Computed values

## ZrAgIn (P63/mmc)
r2SCAN meta-GGA results
calculated electronic band gap: 0.00 eV